First-principles data

70° (1 0 1)/(5̄ 1̄ 2̄) asymmetric grain boundary in Os₂Al₃-type Ru₂Al₃
functional: r2SCAN meta-GGA
excess volume per area: 0.29 Å
shortest Al-Al distance: 2.51 Å
shortest Al-Ru distance: 2.36 Å
shortest Ru-Ru distance: 2.58 Å

asymmetric 48.2° grain boundary (5 -7 1)/(-1 -1 1) (Σ15) in fluorite NiSi2
functional: r2SCAN meta-GGA
excess volume per area: 0.40 Å
shortest Si-Si distance: 2.32 Å
shortest Si-Ni distance: 2.25 Å
shortest Ni-Ni distance: 2.66 Å

asymmetric 44.4° grain boundary (1 -11 5)/(-1 -1 1) (Σ21) in bcc W
functional: r2SCAN meta-GGA
excess volume per area: 0.31 Å
shortest W-W distance: 2.48 Å

56° (5 1̄ 2)/(2 1̄ 1̄) asymmetric grain boundary in FeB-type TiSi
functional: r2SCAN meta-GGA
remark: a lower structure may exist
excess volume per area: 0.22 Å
shortest Si-Si distance: 2.25 Å
shortest Si-Ti distance: 2.40 Å
shortest Ti-Ti distance: 2.83 Å